* Si(100)-(2×1), with one Br on each dimer atom, one impact of a neutral 25 eV Ne atom, incident along the normal, on a line that passes 0.93 Å from Br 2.1 Å above the top and 0.70 Å from Si at the top, slab at 0 K, at the moment of the greatest force on the projectile: PBEsol on r2SCAN geometries (remark: not checked against measurements; one trajectory, not a mean) E_pot relative to the resting slab plus the isolated projectile 11.97 eV
* reconstructed bare β-Si₃N₄(0001), one impact of a neutral 25 eV Ne atom, incident along the normal, on a line that passes 1.78 Å from N 0.8 Å below the top and 0.46 Å from Si 1.9 Å below the top, slab at 0 K, at the moment of the greatest force on the projectile: RPBE on r2SCAN geometries (remark: not checked against measurements; one trajectory, not a mean) E_pot relative to the resting slab plus the isolated projectile 16.16 eV
* amorphous SiO₂ grafted with 4.1 Si-CH₃ per nm², one impact of a neutral 15 eV Ar atom, incident along the normal, on a line that passes 0.98 Å from H 1.2 Å above the top and 1.54 Å from H 1.4 Å above the top, slab at 0 K, at the moment of the greatest force on the projectile: r2SCAN+rVV10 on r2SCAN geometries (remark: not checked against measurements; one trajectory, not a mean; a learned potential made the glass) E_pot relative to the resting slab plus the isolated projectile 5.32 eV
* Mo(110), with half a layer of O in threefold hollows (2×1), one impact of a neutral 25 eV Xe atom, incident along the normal, on a line that passes 0.97 Å from Mo 0.1 Å below the top and 1.70 Å from Mo at the top, slab at 0 K, at the moment of the greatest force on the projectile: r2SCAN+rVV10 on r2SCAN geometries (remark: not checked against measurements; one trajectory, not a mean) E_pot relative to the resting slab plus the isolated projectile 10.82 eV